{"compound": "amorphous HfO2 with 6.7 F atoms/nm²", "system": "surface Hf atom (bonded to 5 O and F, and to N of the adsorbate; 3.3 Å below the adsorbate-free surface's top heavy atom) beside intact adsorbed Hf(NMe2)4, coverage 0.84 per nm²", "method": "r2SCAN ΔSCF on r2SCAN+rVV10 geometries", "remark": "its lab check passed, but had no case like this; one small patch, and a learned potential made the glass; the surface is metastable, as it has a lower form; its calibration, in a metal, may not carry over; less sure for a transition metal in a compound", "Hf 4f7/2 BE (vs. E_vac of the adsorbate-free surface, one-point calibration to experiment) [eV]": 22.29}
{"compound": "hydroxylated (-111) surface of monoclinic ZrO2 with 4.5 bridging OH groups per nm²", "system": "Hf atom (in C6H17HfN2O; bonded to 2 N and O, and to 2 O of the surface) of the adsorbed product of the step O-Hf(NEtMe)3* + H2O → O-Hf(NEtMe)2(OH)* + HNEtMe (earlier: Hf(NEtMe)4 binds at O-H and loses NEtMe as HNEtMe), coverage 0.75 per nm²", "method": "r2SCAN ΔSCF on r2SCAN+rVV10 geometries", "remark": "its lab check passed, but had no case like this; its calibration, in a metal, may not carry over; the product may have lower forms; less sure for a transition metal in a compound", "Hf 4f7/2 BE (vs. E_vac of the adsorbate-free surface, one-point calibration to experiment) [eV]": 20.33}